Calculated properties

With HSE06+D3(BJ)//r²SCAN+rVV10, we obtain for a 6-atom Nb cluster on monolayer MoSe2 (lowest form found, unreacted with the surface) (remark: the same calculation in r2SCAN+rVV10 missed its lab check; rests on an intact structure that is metastable against reacting with the surface) a splitting energy into 4-atom + 2-atom adsorbed clusters of 4.40 eV.
Calculations on a 6-atom Sn cluster on W(110), with half a layer of O in threefold hollows (2×1) (lowest form found, unreacted with the surface) with RPBE (remark: the same calculation in r2SCAN+rVV10 missed its lab check; a larger cell may hold a lower, longer shape; the flat form isn't level) yield a splitting energy into 4-atom + 2-atom adsorbed clusters of -0.05 eV.
Calculations on Fe_6 cluster on 1L-MoTe$_{2}$ (minimum-energy configuration found, non-reacted with the surface) with rev-vdW-DF2 (remark: the same calculation in r2SCAN+rVV10 missed its lab check; a larger cell may hold a lower, longer shape; rests on an intact structure that is metastable against reacting with the surface) yield a splitting energy into 4-atom + 2-atom adsorbed clusters of 1.83 eV and a splitting energy into 3-atom + 3-atom adsorbed clusters of 0.86 eV.